Computed values

At the binary-encounter-Bethe (BEB) theory on G0W0 levels//ωB97X-D3(BJ) level, gaseous tBuNHNH2 (name: tert-butylhydrazine) (remark: not checked against measurements) shows an electron-impact TICS at 70 eV of 17.2 Å², an electron-impact TICS at 100 eV of 16.8 Å², an electron-impact TICS at 200 eV of 13.3 Å², an electron-impact TICS at 500 eV of 7.82 Å² and an electron-impact TICS at 1000 eV of 4.74 Å².

At the r²SCAN on HSE06 geometries level, the complex formed by a Zr dopant on a Si site and a K interstitial in α-quartz silicon dioxide in P3221 (charge 0, spin 1/2, about C1 symmetry, nucleus: O with 1 Si at 1.58 Å and 1 Zr at 2.00 Å, 2.0 Å from the atom with the most spin) (remark: this charge is never the stable one; in a test radical the isotropic part was over 25% off the all-electron value) shows an isotropic ¹⁷O HFCC of -15.4 MHz and a uniaxial hyperfine constant b of the oxygen-17 nucleus (A∥ = a + 2b) of -1.79 MHz.

At the r²SCAN+rVV10 level, the reaction CH3* + H* → CH4(g) (recombinative desorption) at two bonded surface atoms (Al-CH3 and As-H) on otherwise clean AlAs(110) (1.36 nm² cell) (remark: its k-points omit Γ, so the gap may be too wide) shows a highest occupied level of the slab relative to the vacuum level before the reaction of -5.70 eV, a lowest unoccupied energy level of the starting slab with respect to vacuum of -3.81 eV and a post-reaction HOMO level of the slab relative to E_vac (any gaseous by-product removed) of -5.81 eV.

According to binary-encounter-Bethe (BEB) theory on G0W0 levels//ωB97X-D3(BJ), gaseous Se(SiH3)2 (name: bis(silyl)selenium) (remark: this method missed its lab check) has a σ_max (total electron-impact ionization) of 13.8 Å².

At the r²SCAN+rVV10 on rescaled r²SCAN geometries level, S at a vacancy trap on the Nb sublattice of niobium trialuminide (NbAl3) in I4/mmm (relative to the defect-free crystal, S adjacent to 8 Al, H2S as S source and H2 as by-product, pure Nb as reservoir for the removed Nb) (remark: not checked against measurements) shows a solution energy without ZPE correction of 2.50 eV and a solution energy including r2SCAN zero-point energy of 2.42 eV.

At the hybrid DFT (HSE06) level, interstitial Cl in amorphous Ga2O3 (Fermi level at the conduction band minimum, against ½Cl2) (remark: a learned potential made the glass; not checked against measurements) shows a formation energy spread (1σ) over sites at charge -1 of 0.36 eV.

According to RPBE at r²SCAN's lattice, the complex formed by an As dopant on a N site and a B dopant on a Ga site in wurtzite gallium(III) nitride in P63mc (charge +4, C1 symmetry, local vibrational mode: the 3rd highest of 5 found about its light atoms, mostly of atoms other than the defect's B) (remark: further local modes may be missing; may lie within the host's longitudinal optical band) has a harmonic frequency ω of 737 cm⁻¹.

At the HSE06 on r²SCAN geometries level, an O atom (bonded to 3 In and 1 Zn; 3.69 Å from the defect) at interstitial H (charge +1; as a hydroxyl; nearest metals In at 2.6 Å, In at 2.7 Å, Ga at 2.7 Å, In at 2.8 Å and In at 3.0 Å) in amorphous phase of In-Ga-Zn-O with 2:1:2 cation stoichiometry (remark: such values missed their lab check; a learned potential made the glass) shows a C_Q(¹⁷O) of -3.64 MHz.

According to optB88-vdW//rev-vdW-DF2, the reaction Cu(hfac)(vtms)* → Cu(CF3C(O)CC(CF3)O)(vtms)* + H* on Al/Cu-terminated θ-CuAl2(101) (hfac: hexafluoroacetylacetonate, vtms: vinyltrimethylsilane, SiC5H12) (remark: the same calculation in rev-vdW-DF2 missed its lab check; a much lower path may exist) has an activation energy from the adsorbed reactant of 1.84 eV and an apparent activation energy relative to the gas-phase reactant of -0.64 eV.

At the PBEsol on r²SCAN geometries level, an Al interstitial in trinickel silicide (Ni3Si) in Pm-3m (remark: not checked against measurements; a lower, disordered structure isn't counted; it pushes an atom of Ni off its site) shows a solution energy of Al relative to bulk Al of 3.04 eV.

According to DFT (r2SCAN), S_Al at the coincidence-site-lattice interface between Al-terminated θ-CuAl2(001) and Ta-terminated WC-type TaN(0001) (1.08 nm² of interface per solute atom, surface cell ratio 3:15, relative rotation 15°, residual TaN strain 0.1% / -3.7%) (remark: not checked against measurements; an idealized interface, with no sites tried inside the TaN; the host has moments that may be an artifact; the conductor would break within itself first; the fracture surfaces are metastable) has a free-surface segregation energy from a substitutional site in bulk CuAl2 (negative if bound), solute on the CuAl2 fracture surface of -2.91 eV.

At the HISS level, As on Ga's site with added H near the interface of Al2O3 on As-terminated In0.5Ga0.5As(001) (at a depth of 5.5 Å in In0.5Ga0.5As, measured from interface 1 between its upper As-terminated (001) face and Al2O3) (remark: one site in one model; the passivant doesn't stay bonded at the defect; not checked against measurements) shows a passivation energy referenced to molecular H2 (negative = exothermic, EF at mid-gap of In0.5Ga0.5As) of 0.18 eV.